Calculated properties

r²SCAN predicts that MgSb<sub>2</sub>TiS<sub>6</sub> in R3 (remark: doubtful: it includes the strain energy of another functional's geometry) has an E<sub>f</sub> of -0.89 eV per atom. vdW-DF2 predicts that MgZn<sub>3</sub>O<sub>4</sub> in Cm has an E<sub>f</sub> of -2.09 eV per atom.